Calculated properties

Task: estimate the ωB97M(2)//PBE0-D3(BJ) result for the gas-phase reaction SiH2Br2 → SiHBr + HBr.
Answer: enthalpy of reaction at 298 K 269.1 kJ mol⁻¹

Task: estimate the HSE06 + Boltzmann transport with a constant mean free path result for fully lithiated graphite (C$_6$Li) (r2SCAN structure) (remark: the same calculation in r2SCAN missed its lab check; so anisotropic that a polycrystal's value can lie far from the mean).
Answer: ordinary Hall coefficient R$_0$ at 295 K in a weak field parallel to a (negative for electron-like carriers) -3.76 ×10⁻¹⁰ m³/C, weak-field ordinary Hall constant at 295 K for a c-axis field (positive if hole-like) -0.073 ×10⁻¹⁰ m³/C and directionally averaged low-field Hall coefficient R$_0$ at T = 295 K -2.53 ×10⁻¹⁰ m³/C

Q: What does one-shot HSE06 on r2SCAN+rVV10 orbitals and geometries give for a free-standing (001) slab of polar orthorhombic (Pca21) ZrO$_2$ with 6 cation layers (polar axis c, 1×2 cell, with 2 × (OH⁻ added on the positive face and H⁺ added on the negative face), doped with 2 N for O and 1 O vacancy per 53 Å² cell, dopants in the outermost cation layer at the polarization's negative face) (remark: not checked against measurements)?
A: The reaction energy for N doping by NH$_3$ with H$_2$O given off is 1.774 eV per N.

Task: estimate the RPBE//rev-vdW-DF2 result for atomic H adsorbed on Rh(111) precovered with 6.0 NH per nm² (1.01 nm² cell) (remark: the same calculation in rev-vdW-DF2 missed its lab check on clean surfaces).
Answer: formation energy relative to H$_2$(g) -0.26 eV and coverage-induced change in adsorption energy from the clean surface (positive if weaker) 0.11 eV

Q: What does PBEsol on HSE06 geometries give for a vacancy of Hf in HfSiO4 (space group I41/amd) (charge -1, spin 1/2, about C1 symmetry, nucleus: Si with 4 O at 1.63 Å, 3.45 Å from the atom with the most spin) (remark: this charge is never the stable one; the isotropic part lacks core polarization)?
A: The Si-29 contact hyperfine constant is 1.48 MHz and the anisotropic ²⁹Si hyperfine constant b (A∥ = a + 2b) is -0.27 MHz.

Q: What does r²SCAN give for vacancy-compensated Y-doped rocksalt Zn$_{0.67}$Mg$_{0.33}$O (Y on 4.17% and vacancies on 2.08% of all cation sites) (stress-free, one quasi-random Zn29Mg16Y2O48 cell) (remark: the same calculation in r2SCAN+rVV10 missed its lab check)?
A: The energy relative to the wurtzite phase is 35.9 meV per formula unit.

Task: estimate the HSE06 (partly with r2SCAN force constants) + T-matrix and Boltzmann transport result for interstitial O in wurtzite AlN (space group P63mc) (neutral, averaged over directions) (remark: the same calculation in r2SCAN missed its lab check).
Answer: critical defect concentration for a 10% drop in κ$_L$ at room temperature 8.5e+18 cm^-3 and critical defect concentration for a 50% drop in κ$_L$ at room temperature 1.4e+20 cm^-3

Task: estimate the HISS result for F-decorated O vacancy near the interface of amorphous SiO$_2$ on amorphous InGaZnO$_4$ (interface model 2) (2.1 Å into the amorphous InGaZnO4 from interface 2) (remark: one site in one model; a lower structure may be missing; not checked against measurements).
Answer: fluorine binding energy (positive when bound, relative to the free atom) for E$_F$ at the top of the valence band of amorphous InGaZnO$_4$ 1.50 eV, binding energy of F relative to a free F atom (positive if bound), Fermi level at midgap of amorphous InGaZnO$_4$ 3.28 eV and dissociation energy for release of a free F atom, E$_F$ = E$_{CBM}$ of a-InGaZnO$_4$ 5.06 eV

Q: What does r2SCAN + defect scattering theory give for a W$_{\mathrm{Ni}}$ center in Al$_3$Ni$_2$ (space group P$\bar{3}$m1) (remark: not checked against measurements)?
A: The Δρ$_0$,avg/c in the dilute limit is 57.8 μΩ cm per at.%, the a-axis residual resistivity per atomic percent in the dilute limit is 43.7 μΩ cm per at.% and the out-of-plane (c-axis) residual resistivity per at.%, dilute limit is 85.9 μΩ cm per at.%.

Task: estimate the RPBE-D3//r2SCAN+rVV10 result for AlCl₃ at the OH-terminated 4H-SiC(0001) surface, one OH per topmost Si (coverage 1.02 per nm², intact) (remark: not checked against measurements; an idealized termination).
Answer: adsorption energy referenced to half a gas-phase Al$_2$Cl$_6$ molecule -0.68 eV

Q: What does HSE06-D3(BJ) on r2SCAN+rVV10 geometries give for a 5-layer stack of WS2 in AbA BcB CaC BcB AbA stacking (sites lettered from the bottom, anions in capitals) (remark: not checked against measurements)?
A: The potential step (top vacuum minus bottom vacuum) is 0.0 mV and the out-of-plane 2D polarisation (positive upwards) is 0.000 pC/m.

Q: What does rev-vdW-DF2 give for the reaction Pt(CH3)(cod)* → Pt(cod)* + CH3* on Si-terminated PtSi(011) (axes b < a < c) (cod: 1,5-cyclooctadiene)?
A: The r(Pt···C) of the scissile bond in the transition structure is 2.40 angstrom, the imaginary frequency of the transition state (magnitude, rigid slab) is 81 cm-1, the q$_{ads}$(TS), net Bader charge is -0.79 e and the ZPE correction to E$_a$,fwd is -0.03 eV.